First-principles data

At the DFT (PBEsol) level, NiPdSi2 (space group P2_1, no. 4) (-2.25% uniaxial strain along [001]) (remark: doubtful) shows a ⟨ε⊥⟩ of 0.964 %.
At the DFT (PBE) level, ordered Y5Ge1.5Si1.5 (space group P-62m, no. 189) (-2.25% uniaxial strain along [0001]) shows a ⟨ε⊥⟩ of 0.359 %.